DFT results

PdSi2P3 [Imm2] | optPBE-vdW | theoretical energy band gap 0.00 eV
chromium disilicide (CrSi<sub>2</sub>) [Fddd, #70], +1% isotropic strain within the (001) plane | DFT (PBEsol) | strain energy 2.370 meV atom⁻¹ | average of the two in-plane principal stresses (tension taken as positive) 3.212 GPa
HgPb3STe3 [R3m] | DFT (r2SCAN) | V/N 40.7 Å^3/atom
In<sub>2</sub>AuBi<sub>3</sub> [Cm, #8] | DFT (PBEsol) | V/N 27.6 Å^3/atom
tantalum phosphide (TaP) [I4<sub>1</sub>md, #109] | HISS | frequency of the lowest Γ-point optical mode (negative values denote imaginary frequencies) 149.8 cm^-1
MgCdHgZnS<sub>4</sub> [Pm, #6] | MACE-MPA-0 (machine-learned potential) | B<sub>0</sub> 55 GPa
ZrHf3N4 [I4/mmm] | PET-MAD-S 1.6 (machine-learned potential) (remark: without LO-TO splitting) | highest-frequency Γ mode without LO–TO splitting 514 cm^-1
Ti<sub>3</sub>Pt [Pm-3n, #223], +1% isotropic strain within the (111) plane | PET-OMAD-S (machine-learned potential) (remark: without LO-TO splitting) | highest-frequency Γ mode without LO–TO splitting 308 cm^-1
InGaSb<sub>2</sub>Se<sub>2</sub>Te<sub>4</sub> [Pm, #6] | HSE06+D3(BJ) (remark: doubtful: it includes the strain energy of another functional's geometry) | formation energy -0.26 eV atom⁻¹
W<sub>5</sub>Ag [Cmmm, #65], +2% isotropic strain within the (001) plane | BLYP | density of states within about 0.2 eV of the Fermi energy 0.992 states/eV per atom | strain energy 13.58 meV atom⁻¹ | average of the two in-plane principal stresses (tension taken as positive) 6.121 GPa
In<sub>5</sub>GaP<sub>6</sub> [P3m1, #156] | DFT (PBEsol) | V/N 24.5 Å^3/atom
GaS [Pnnm] | hybrid DFT (HSE06) | theoretical direct band gap 3.207 eV; vs experiment: GaS (hexagonal layered, P63/mmc): smallest direct gap 3.1 eV
Ca<sub>3</sub>W<sub>2</sub>N<sub>6</sub> [I4/mmm, #139] | AM05 | theoretical energy band gap 0.00 eV
zinc-blende AlAs [F-43m], -3% uniaxial strain along [110] | optB88-vdW | strain energy 7.438 meV atom⁻¹ | longitudinal stress in uniaxial tension (+) or compression (−) -3.411 GPa
TaSiC<sub>2</sub> [P6<sub>3</sub>mc, #186] | PET-OMAD-S (machine-learned potential) | polycrystalline shear modulus in the Voigt-Reuss-Hill approximation 92.60 GPa | E<sub>VRH</sub> 240.6 GPa | elastic stiffness coefficient c<sub>11</sub> 364.7 GPa | elastic stiffness coefficient c<sub>12</sub> 102.1 GPa | elastic stiffness coefficient c<sub>13</sub> 128.0 GPa | elastic stiffness coefficient c<sub>33</sub> 353.5 GPa
Co2AgAl [P3m1], +2% uniaxial strain along [1-100], other dimensions held | rMS-RPBEl | density of states within about 0.2 eV of the Fermi energy 0.588 states/eV per atom | mean magnitude of the group velocity on the Fermi surface 3.395 10⁵ m/s | spin polarisation in the vicinity of the Fermi level -43.28 % | largest single-site spin moment (m<sub>max</sub>) 1.954 Bohr magnetons
TaReS<sub>2</sub>Se<sub>2</sub> [P3m1, #156] | RPA@r²SCAN | formation energy -0.68 eV atom⁻¹
Ca<sub>3</sub>SnSe<sub>4</sub> [P4/mmm, #123], -2.4% isotropic strain within the (001) plane | hybrid DFT (HSE06) | theoretical energy band gap 0.50 eV
BaCdF<sub>4</sub> [Cmcm, #63] | r²SCAN+D3(BJ) (remark: doubtful: it includes the strain energy of another functional's geometry) | formation energy -3.27 eV atom⁻¹
Y<sub>2</sub>VAsO<sub>8</sub> [I-4m2, #119] | revTPSS (remark: doubtful: it includes the strain energy of another functional's geometry) | energy relative to the composition-weighted average of YVO<sub>4</sub> and YAsO<sub>4</sub> in their I41/amd forms -0.298 meV atom⁻¹
Ca<sub>2</sub>In<sub>2</sub>O<sub>5</sub> [I-42m, #121] | r²SCAN+D4 | V/N 14.6 Å^3/atom
Ag<sub>2</sub>YInI<sub>6</sub> [R3, #146] | hybrid DFT (HSE06) | theoretical energy band gap 2.79 eV
PtCuIn<sub>4</sub> [I422, #97] | DFT-LDA | theoretical energy band gap 0.00 eV
chromium diarsenide (CrAs<sub>2</sub>) [P6<sub>3</sub>/mmc, #194] | DFT (PBEsol) | frequency of the lowest Γ-point optical mode (negative values denote imaginary frequencies) 66.52 cm^-1